alpha-Rh2As(100) surface, slab: large by r²SCAN → adsorption energy E_ads of C at the r2SCAN level 0.72 eV, adsorption energy E_ads of O at the r2SCAN level 0.54 eV, carbon adsorption energy minus oxygen adsorption energy with the r2SCAN meta-GGA functional 0.178 eV
MgNi2Ge2(001) surface [Cmcm], slab: large by r²SCAN → adsorption energy E_ads of C at the r2SCAN level 2.64 eV
Rh5B2 [C2/c] by r²SCAN → adsorption energy E_ads of C at the r2SCAN level 1.41 eV
Pd12InBi3(114) surface [P4/mmm] by r²SCAN → adsorption energy E_ads of C at the r2SCAN level 3.002 eV, *CH3 adsorption energy ΔE from r2SCAN 0.86 eV, r2SCAN adsorption energy of C relative to that of CH3 2.14 eV